DFT results

At the DFT (PBEsol) level, Mn3ZnC (Pm-3m) (ferromagnetic configuration) shows a heat of formation of -0.05 eV atom⁻¹.